Calculated properties

## GaSb-I, C_Sb, charge state -1
PBEsol results
distance from C to Ga (the 4 nearest Ga): 2.09 Å